r2SCAN run on rhombohedral Ti₉PbSi₂C₆ (space group R3m) finished: energy above competing phases = 16 meV/atom, states at Fermi level = 0.33 per eV per atom
r2SCAN+rVV10 run on triclinic FeScSe₃ (space group P1̄) finished: energy above competing phases = 34 meV/atom
r2SCAN+rVV10 run on Mn6CN2 (space group I41/amd) finished: energy above competing phases = 50 meV/atom, states at Fermi level = 0.37 per eV per atom
r2SCAN run on tetragonal TiNi₅Ge (space group I4/mmm) finished: energy above competing phases = 17 meV/atom
r2SCAN+U run on monoclinic FePdF₆ (space group C2/c) finished: energy above competing phases = 32 meV/atom
r2SCAN+rVV10 run on monoclinic V₂Au₃P₃ (space group C2/m) finished: energy above competing phases = 63 meV/atom
r2SCAN run on monoclinic Nb₈Si (space group C2/m) finished: energy above competing phases = 6 meV/atom, states at Fermi level = 1.00 per eV per atom
r2SCAN+rVV10 run on Bi2SbTe5 (space group P-3m1) finished: energy above competing phases = 6 meV/atom, cohesive energy = 2.75 eV/atom
r2SCAN+rVV10 run on monoclinic Co₂Sc₂Se₅ (space group Cm) finished: energy above competing phases = 31 meV/atom
r2SCAN run on triclinic La₃MoO₆ (space group P1̄) finished: energy above competing phases = 16 meV/atom, cohesive energy = 6.72 eV/atom
r2SCAN+rVV10 run on Nb6Mn6BeGe5 (space group P-62m) finished: energy above competing phases = -10 meV/atom, states at Fermi level = 0.22 per eV per atom
r2SCAN run on triclinic Rb₄KBaMg₈Ga₈(NO)F₄₈·2H₂O (space group P1) finished: energy above competing phases = 20 meV/atom, cohesive energy = 4.43 eV/atom
r2SCAN run on orthorhombic Sr₂Ge₂Si (space group Cmcm) finished: energy above competing phases = 24 meV/atom, cohesive energy = 3.77 eV/atom, states at Fermi level = 0.30 per eV per atom
r2SCAN+U run on monoclinic Ti₃SiO₈ (space group P2₁/c) finished: energy above competing phases = 77 meV/atom
r2SCAN+U run on rhombohedral SrBiCoSbO₆ (space group R3) finished: energy above competing phases = 14 meV/atom
r2SCAN run on tetragonal Hf₃In₂Ga (space group I4mm) finished: energy above competing phases = 43 meV/atom, cohesive energy = 4.78 eV/atom, states at Fermi level = 0.49 per eV per atom
r2SCAN run on monoclinic Mg₄SnB₂ (space group Cm) finished: energy above competing phases = 54 meV/atom, states at Fermi level = 0.30 per eV per atom
r2SCAN+rVV10 run on triclinic molybdenum triselenide (MoSe₃) (space group P1) finished: energy above competing phases = 16 meV/atom, cohesive energy = 4.08 eV/atom
r2SCAN run on monoclinic ScZr₃Fe₃RuSn₄ (space group Pm) finished: energy above competing phases = 122 meV/atom, states at Fermi level = 0.40 per eV per atom
r2SCAN run on Mg2TaO4 (space group P1) finished: energy above competing phases = 85 meV/atom
r2SCAN+rVV10 run on orthorhombic Fr₄SrCdPo₄ (space group I222) finished: energy above competing phases = 47 meV/atom
r2SCAN run on tetragonal RhNbO₄ (space group P4̄2₁m) finished: energy above competing phases = -25 meV/atom
r2SCAN run on monoclinic BaSrHf₂N₄ (space group P2₁/m) finished: energy above competing phases = 1 meV/atom
r2SCAN run on monoclinic SrNdCrRuO₆ (space group P2₁) finished: energy above competing phases = 26 meV/atom